Simulation summary

Calculations on ZrAuGa (P63/mmc) with GGA-PBEsol yield a formation energy per atom of -0.64 eV per atom.
With MACE-MPA-0 (machine-learned potential), we obtain for Mg4ZrTiO8 (P-1) a volume of 12.8 Å3/atom.